Calculated properties

* Pt2H (No. 35): r²SCAN+rVV10 formation energy 0.08 eV per atom
* KCa3N (No. 194): r²SCAN+rVV10 cell volume per atom 36.6 Å³ per atom
* Sr2SiS4 (No. 4): r2SCAN ε_inf 4.34, min ω_opt(Γ) 53 1/cm, highest zone-centre vibrational frequency including the LO shift 571 1/cm, average polar-mode frequency ⟨ω⟩ 68 1/cm
* Ta3N4 (No. 221): PBE formation energy -0.96 eV per atom
* Na3Sm2Tl4 (No. 139): r2SCAN volumetric mass density 7.84 g/cc, decomposition energy (negative if stable) 34 meV atom⁻¹, DOS at EF 0.48 per eV per atom
* CaLa2Si (No. 62): PBE volumetric mass density 4.52 g/cc, decomposition energy (negative if stable) 110 meV atom⁻¹, E_coh per atom 4.04 eV per atom, DOS at EF 1.16 per eV per atom
* Th3ScSn3Bi (No. 160): r2SCAN formation energy -0.66 eV per atom
* ScCl3 (scandium chloride) (No. 148): r²SCAN, of the electrons alone, at long wavelengths real part of the refractive index 1.749, birefringence Δn 0.168
* ZnAl2SiP4 (No. 26), start: r²SCAN: GW (G₀W₀@r²SCAN) theoretical Eg 2.59 eV
* KLu2F7 (No. 65): r²SCAN, of the electrons alone, at long wavelengths real part of the refractive index 1.454, birefringence Δn 0.015
* MnRh2H (No. 119): r²SCAN, from the Fermi surface average plasma frequency 3.73 eV
* CaPdSn2 (No. 63): r2SCAN cell volume per atom 23.2 Å³ per atom
* BaZnO2 (barium zincate) (No. 152): r2SCAN ε_inf 3.89
* Tl2Be5S6 (P-4m2): HSE06 theoretical min. direct gap 2.68 eV, theoretical band gap including spin-orbit coupling 2.39 eV
* Co3MnO4 (No. 65): a learned potential, Reuss's bound at 300 K, on a structure that the potential relaxed and DFT didn't bulk modulus in the Reuss approximation at 300 K computed with a machine-learned force field 175.8 GPa
* Hf2CS MAX phase (No. 194): r2SCAN cell volume per atom 14.9 Å³ per atom
* MoSeS (molybdenum sulfide selenide) (No. 187): the Wannier-Mott model (on r²SCAN's masses and permittivity) Wannier-Mott exciton radius 12.8 Å, Wannier–Mott exciton Rydberg energy Ry* 0.049 eV
* BaHg3 (No. 194): r2SCAN cell volume per atom 30.5 Å³ per atom
* LuAlSnO5 (No. 55): r2SCAN cell volume per atom 11.4 Å³ per atom
* Ca2CuZn2P3 (No. 194): r2SCAN net magnetic moment μ 0.00 μB/atom
* NaSbTe2 (No. 166): r2SCAN cell volume per atom 31.7 Å³ per atom
* MgGa2Te4 (No. 82): HSE06, on the structure from r²SCAN+rVV10, of the electrons alone, at long wavelengths refractive index from the HSE06 hybrid functional 2.725, birefringence at the HSE06 level 0.068
* LiCuO2 (No. 12): r2SCAN (remark: without LO-TO splitting) top zone-centre optical mode 666 1/cm
* Y2O2(O2) (No. 164), gap: G0W0: the Bethe-Salpeter equation (on r²SCAN's bands) S1 exciton binding energy (BSE) 1.831 eV, energy separation from S1 to the first bright excitonic state 0.000 meV, energy of the first non-dark singlet exciton relative to the lowest singlet 0.000 meV, total oscillator strength density of the lowest-lying bright exciton 0.30 per nm³, first bright exciton's oscillator strength in its most strongly absorbed polarisation 0.5 per nm³, exciton singlet–triplet splitting 1013.0 meV
* NaLiCdO2 (No. 156): r2SCAN energy separation between the highest and second-highest valence bands at the VBM k-point 0.00 eV, closest approach in energy of the top valence band to the next lower band around the VBM 0.00 eV, energy separation between the CBM and the opposite-spin conduction band edge 0.00 eV, energy separation between the VBM and the opposite-spin valence band edge 0.00 eV
* TaNb2 (No. 139): anisotropic Eliashberg theory in PBEsol superconducting critical temperature Tc (anisotropic Migdal–Eliashberg) 11.3 K
* LiF (lithium fluoride) (No. 136): r2SCAN ε_inf 1.80 [experiment: LiF (Fm-3m): electronic permittivity 1.9 (table mostly at 300 K)]
* Ge2Sb2Se5 (No. 164): optB86b-vdW formation energy -0.23 eV per atom
* Na6Ga19N18 (No. 156): r²SCAN, from the optical spectrum plasma frequency of the conduction electrons 2.32 eV
* K2H(NH2) (Cm): HSE06+D3 theoretical min. direct gap 4.20 eV, volumetric mass density 1.70 g/cc, decomposition energy (negative if stable) 22 meV atom⁻¹
* ZrBeSi (No. 187): r2SCAN volumetric mass density 4.88 g/cc, decomposition energy (negative if stable) -104 meV atom⁻¹, E_coh per atom 5.50 eV per atom, DOS at EF 0.10 per eV per atom [experiment: ZrBeSi (filled NiAs type, P63/mmc): density 4.95 g/cm³ (X-ray diffraction)]
* Y2Ag2Cd (No. 139): PBE cell volume per atom 23.5 Å³ per atom